With mBJ, we obtain for trigonal ScKTe2 (scandium potassium telluride) in P-3m1 a theoretical direct band gap of 1.764 eV.

With r²SCAN+rVV10, we obtain for trigonal PtTi2S3Se3 in P3m1 (using the PtZr2S3Se3 cell parameters) (remark: without LO-TO splitting) a highest optical phonon frequency at Γ of 317 cm⁻¹.

Calculations on cubic MgZn7Ge4 (magnesium zinc germanide) in P-43m with WC yield a formation energy per atom of 0.05 eV atom⁻¹.

Calculations on monoclinic ScHfTi2O4 (scandium hafnium titanium oxide) in P2/m (using the ScHfTi2N4 cell parameters) with MS0 yield a density of states within about 0.2 eV of the Fermi energy of 0.471 states/eV per atom.

With vdW-DF-cx, we obtain for Y2ZnGa in Amm2 a density of states within about 0.2 eV of the Fermi energy of 1.052 states/eV per atom and a mean Fermi velocity ⟨vF⟩ of 2.560 10⁵ m/s.

Calculations on tetragonal Sr2As (strontium arsenide) in I4/mmm with r2SCAN yield a volume of 32.9 Å³/atom.

Calculations on Hf4RhGa in P4/mmm with TPSS yield a density of states within about 0.2 eV of the Fermi energy of 0.568 states/eV per atom.

Calculations on Co2RhNi3Mg6 in Immm (-1% biaxial strain in the (001) plane) with PET-MAD-S 1.6 (machine-learned potential) (remark: without LO-TO splitting) yield a highest optical phonon frequency at Γ of 355 cm⁻¹.

With TM, we obtain for TaWB in Cmcm a volume of 12.8 Å³/atom.

With r2SCAN, we obtain for cubic intermetallic Pd3Rh in Pm-3m a volumetric mass density of 12.00 g/cm³, a mean nearest-neighbour distance of 2.743 angstrom, a lattice parameter a of 3.880 angstrom and an average of the 12 shortest interatomic distances from the Rh site of 2.743 angstrom.

With r2SCAN, we obtain for Sr2CuAgF8 in Fmmm an electron effective mass m* of 2.10 m₀.

With r2SCAN, we obtain for trigonal Mg3Mn2HgS6 (magnesium manganese mercury sulfide) in P3m1 (remark: not the ground state) a frequency of the lowest Γ-point optical mode (negative values denote imaginary frequencies) of 25.05 cm⁻¹.

Calculations on triclinic InGaAs2O8 in P-1 with r2SCAN yield an electron effective mass m* of 0.25 m₀.

With PBEsol, we obtain for monoclinic Cs3Rb3Cl2Br4 in C2 a volume of 41.4 Å³/atom.

Calculations on cubic intermetallic SrLaCuGa in F-43m with HSE06 yield a frequency of the lowest Γ-point optical mode (negative values denote imaginary frequencies) of 66.26 cm⁻¹.

Calculations on monoclinic Cs3RbCu2P2 (cesium rubidium copper phosphide) in Pm (under biaxial strain of -1.2% in the (100) plane) with HSE06 yield a theoretical direct band gap of 1.690 eV.